DFT results

At the DFT-PBEsol level, the band of the O-H stretch of hydrogen-bonded OH bonded to two Hf (the lower in wavenumber of 2 such; one mode per cell) at the reacting site after the step O-H* + Hf(OMe)4 → O-Hf(OMe)3* + MeOH on hydroxylated (-111) face of monoclinic-phase HfO<sub>2</sub> with singly coordinated OH at 2.3 nm⁻² and bridging OH at 2.3 nm⁻² (A<sub>cell</sub> = 1.3 nm²) (remark: the product may have lower forms) shows a mean length of the bonds involved in the stretch of 1.019 Å.